monoclinic HfO2 [P21/c], Si on Hf's site next to Si on Hf's site, charge +1, spin 1/2, about C1 symmetry, nucleus: Si with 4 O at 1.65 to 1.71 Å, part of the defect, 3.2 Å from the atom with the most spin | DD-PBE0 on HSE06 geometries | Voronoi spin population of the atom: 0.000 electrons
4H-SiC [P6_3mc, No. 186], Ga on the Si site neighboring the O interstitial, 4H polytype, charge 0, spin 1/2, on the quasi-cubic site of Si, about Cs symmetry, nucleus: Si with 4 C at 1.81 to 1.88 Å, 1.81 Å from the atom with the most spin, mean of 2 alike | DD-PBE0 on HSE06 geometries | Voronoi spin population of the atom: 0.009 electrons